Calculated properties

We ran PBE on CuAu-I ordered GaInAs$_2$ [P-4m2, #115] and found that its frequency of the lowest Γ-point optical mode (negative values denote imaginary frequencies) is 59.51 cm-1.
When WTeMo$_2$O$_{12}$ [I4mm, #107] is calculated with PBE, the E$_f$ is -1.7 eV per atom.
When a sheet of AgGaSSe (on the lattice of InGaSSe) is calculated with PBEsol, the mean nearest-neighbour distance is 2.392 angstrom, the distance between the outermost atomic planes is 4.385 angstrom and the average of the 4 shortest interatomic distances from the Ag site is 2.351 angstrom.
We ran PBEsol+SOC on AuInO [P4/mmm, #123] and found that its electronic density of states near the Fermi level (within about 0.2 eV) is 0.350 states/eV per atom and its average Fermi velocity is 6.006 10⁵ m/s.
When Sn$_2$Cu$_3$Ag$_3$ [Pmm2, #25] is calculated with MACE-MPA-0 (machine-learned potential), the mean atomic volume is 17 A^3/atom.
When Al$_2$GaSb$_3$ [I-4m2, #119] is calculated with PBE+D3(BJ), the G$_{VRH}$ is 30.19 GPa, the VRH Young's modulus is 76.18 GPa, the elastic stiffness coefficient c$_{11}$ is 97.48 GPa, the elastic stiffness coefficient c$_{12}$ is 23.40 GPa and the elastic stiffness coefficient c$_{13}$ is 39.12 GPa.
When Sn$_5$PbCa$_2$ [Pmmm, #47] (+1.5% [100]/[001] shear strain) is calculated with PBE, the electronic density of states near the Fermi level (within about 0.2 eV) is 0.352 states/eV per atom.
When Ti$_4$Co$_3$MgO$_{12}$ [Im-3, #204] is calculated with PBE+U, the mean atomic volume is 10 A^3/atom.
When SiGe [Cm] is calculated with PBEsol, the mean atomic volume is 21 A^3/atom.
When SnHfSi [Fdd2, #43] (at p = 1.5 GPa) is calculated with PBE, the mean atomic volume is 19 A^3/atom.
We ran GFN1-xTB (tight binding) on HfSi$_4$C$_5$ [I-4m2, #119] (remark: without LO-TO splitting) and found that its maximum zone-center phonon frequency (no LO-TO splitting) is 736 cm-1.
When GeSnS$_3$Se [P3m1, #156] is calculated with rVV10 (remark: without LO-TO splitting), the maximum zone-center phonon frequency (no LO-TO splitting) is 333 cm-1.
We ran PBE on Ti3Mo3Al2C4 [P-3m1] (remark: doubtful: it includes the strain energy of another functional's geometry) and found that its E$_f$ is -0.6 eV per atom.
We ran r²SCAN+D3(BJ) on AlB$_7$N$_8$ [Fmm2, #42] and found that its lattice parameter a is 5.172 angstrom, its lattice constant b is 12.91 angstrom, its c-axis lattice parameter is 8.958 angstrom, its crystal density is 2.384 g cm⁻³ and its mean nearest-neighbour distance is 1.471 angstrom.
We ran PBE on Sn$_2$Pb$_2$SeTe$_3$ [Pmmm, #47] and found that its mean atomic volume is 33 A^3/atom.
We ran PBE+D3(BJ) on indium nitride (InN) [P-6m2, #187] (starting prototype: WC) and found that its electronic density of states near the Fermi level (within about 0.2 eV) is 0.165 states/eV per atom, its average Fermi velocity is 3.950 10⁵ m/s and its energy difference ΔE with respect to the wurtzite phase is 524.4 meV per atom.
When GeZrSi$_2$O$_8$ [Amm2, #38] (at p = 1.5 GPa) is calculated with PBE, the conduction-band effective mass is 0.37 m0.
We ran optB88-vdW on CsCl-type ruthenium monosilicide and found that its mean atomic volume is 13 A^3/atom.
When Ga$_4$InN$_5$ [R3m, #160] is calculated with GFN1-xTB (tight binding), the mean atomic volume is 14 A^3/atom.
We ran PBEsol on Zn$_5$MgO$_6$ [P3m1, #156] and found that its theoretical band gap is 1.0 eV.
We ran PBEsol on a sheet of ZnAl2S4 and found that its mean nearest-neighbour distance is 2.260 angstrom, its distance between the outermost atomic planes is 8.923 angstrom, its lattice parameter a is 3.641 angstrom and its average of the 6 shortest interatomic distances from the Zn site is 2.466 angstrom.
When MoVS$_3$Se [P3m1, #156] (keeping the TaMoS$_3$Se lattice) is calculated with PBE+D3(BJ), the electronic density of states near the Fermi level (within about 0.2 eV) is 0.232 states/eV per atom, the spin polarization ratio near the Fermi energy is -45.95 % and the largest atomic spin magnetic moment is 0.705 μB.
When Cd3Zn5S5Se3 [Cm] is calculated with SevenNet-0 (machine-learned potential), the bulk modulus B is 57 GPa.
We ran PBE on Zr$_2$NbO$_6$ [Immm, #71] (biaxially strained by -0.8% in the (001) plane) and found that its lattice parameter a is 3.568 angstrom, its lattice constant b is 5.023 angstrom, its c-axis lattice parameter is 10.89 angstrom, its crystal density is 6.323 g cm⁻³, its mean nearest-neighbour distance is 2.178 angstrom and its distance from oxygen to the closest atom in its first coordination shell is 2.165 angstrom.